Calculated properties

When the reaction O-H* + AlMe2(OiPr) → O-AlMe(OiPr)* + CH4 (first ligand exchange) on amorphous SiO2 with an areal OH density of 4.1 groups/nm² (1.45 nm² simulation cell) is calculated with r2SCAN+rVV10 (remark: one patch of a glass that a learned potential made; the reference surface relaxed to a lower form), the Al–O distance for the bond formed in the reaction, in the product is 1.73 Å.